compound; space group; theory; ion-clamped dielectric constant (r²SCAN)
TaSbO₅; P1̄; r²SCAN; 4.45
CuMg2AlS4; Pmn21; r²SCAN; 4.71
MgAl₂GeN₄; I4̄2m; r²SCAN; 4.49
sodium tantalate (NaTaO₃); R3c; r²SCAN; 4.63
pyrochlore Y2Hf2O7; Fd-3m; r²SCAN; 4.20
BeGeN₂; Pna2₁; r²SCAN; 4.92
1T-germanium disulfide; -; r²SCAN; 8.28
BaCaMgWN4; I-4; r²SCAN; 5.33
Li₃Ag₅Si₄P₈; P2; r²SCAN; 10.71
rhombohedral Ca3SiO5; R3m; r²SCAN; 3.04
NH₄In₄I₅; P4̄; r²SCAN; 6.08
LiAl₃SiAs₂; P3m1; r²SCAN; 9.83